We ran PBE+D3(BJ) on a sheet of SnS2 (two layers, parallel, S over Sn) and found that its ionization energy is 6.7 eV.

When a sheet of CdI2 (two layers, turned 180°, I over a deeper I) is calculated with HSE06@PBE, the ionization energy is 6.8 eV.